Simulation summary

Within DFT (r2SCAN), Heusler InAu<sub>2</sub>Pr is found to have a states at Fermi level with spin-orbit coupling of 0.39 per eV per atom.
Li2GeF6 [P42/mnm] was studied in DFT (r2SCAN), where its r2SCAN gap without the coupling equals 7.25 eV.
Within DFT (r2SCAN), TiY<sub>3</sub>Li<sub>3</sub>S<sub>8</sub> [R-3m] is found to have a mean Bader charge (Li) of 0.91 e, a mean Bader charge (Y) of 2.02 e, a mean Bader charge (Ti) of 1.93 e and a mean Bader charge (S) of -1.34 e.
Within DFT (r2SCAN), LaPdSi2 [Cmcm] is found to have a unscreened plasma energy of free electrons of 4.47 eV, a least unscreened plasma energy over polarisations of 3.42 eV, a lowest plasmon of 15.11 eV, a plasmonic quality −ε1/ε2 at 633 nm of 0.07, a sunlight absorbed by an opaque piece of 44 % and a daylight through a 10 nm film of 30 %.